Simulation summary

Compound	Symmetry	System	Theory	Lowest zone-center optical phonon frequency (negative if imaginary) [1/cm]
trigonal Y2LaNC2	P-3m1, no. 164	under biaxial strain of -1% in the (0001) plane	PET-OMAD-S (machine-learned potential)	78.16